Crystal; Symmetry; Case; Method; Remark; Result
Ti₃MoRu₃Co; No. 99; +2% biaxial strain in the (100) plane; HSEsol; doubtful; volume per atom 14.2 Å3/atom
In₂Al₂NSb₃; No. 25; -; MS1; -; near-Fermi-level density of states (DOS, window half-width ≈ 0.2 eV) 0.119 states/eV per atom